First-principles data

LiRhS₂ (P3̄m1), [0001]–[11̄00] shear strain: +1.5%
functional: r2SCAN
remark: without LO-TO splitting
maximum zone-center phonon frequency (no LO-TO splitting): 325 1/cm

BiCuO₄ (Cmmm), (001) plane strained biaxially by +1%
functional: HSE06
remark: without LO-TO splitting
maximum zone-center phonon frequency (no LO-TO splitting): 694 1/cm

BaSrCuO₂Se (I4/mmm)
functional: HSEsol
lowest optical phonon frequency at Γ (imaginary shown as negative): 82.90 1/cm

ordered HgS₀.₂Te₀.₈ (R3m)
functional: r2SCAN+D4
density of states N(E) averaged over approximately E_F ± 0.2 eV: 0.053 states/eV per atom

Rh₂In₂Sn (P3̄m1)
functional: SevenNet-l3i5 (machine-learned potential)
elastic stiffness coefficient c44: 25.52 GPa
Poisson's ratio from the Hill-averaged bulk and shear moduli: 0.394
polycrystalline longitudinal sound velocity: 3.951 km s⁻¹
shear sound speed (polycrystalline): 1.653 km s⁻¹
elastic-constant Debye temperature T_D: 204.9 K

TaTi₂N₃ (R32)
functional: PBEsol
electron-phonon resistivity at 300 K: 28.9 μΩ-cm

K₂MgGeSe₄ (I4̄2m), (110) plane strained biaxially by +3.6%
functional: r2SCAN
lowest optical phonon frequency at Γ (imaginary shown as negative): 71.68 1/cm
direction-averaged optical dielectric constant: 4.571
n_∞ (orientational average): 2.138

HfAgPtZn (I-4m2), on the lattice of HfRhPtZn
functional: r2SCAN
phonon-limited in-plane resistivity ρ_ab at 300 K: 26.26 μΩ-cm
phonon-limited electrical resistivity ρ_c at 300 K: 41.88 μΩ-cm
e-ph coupling constant: 0.427
electron MFP at 300 K: 5.282 nm

Mg₃Rh₂PdIn₃ (P6̄2m)
functional: PET-OMat-S (machine-learned potential)
lowest optical phonon frequency at Γ (imaginary shown as negative): 78.24 1/cm

MgTl₂Se₄ (R3̄m)
functional: rVV10
cell volume per atom: 29.5 Å3/atom

Sc₂Te₃ (C2/c)
functional: r2SCAN
remark: without LO-TO splitting
maximum zone-center phonon frequency (no LO-TO splitting): 259 1/cm

Zr₂Ag₃Ge (Pmm2)
functional: HSE06
cell volume per atom: 18.5 Å3/atom